When HfZr3N4 [Pm-3m] is calculated with PET-OMat-S (machine-learned potential) (remark: without LO-TO splitting), the highest phonon wavenumber at q = 0 (without LO–TO splitting) is 474 1/cm.
When IrRu2W [P4/mmm, tetragonal] is calculated with DFT (PBEsol) (remark: without LO-TO splitting), the highest phonon wavenumber at q = 0 (without LO–TO splitting) is 192 1/cm.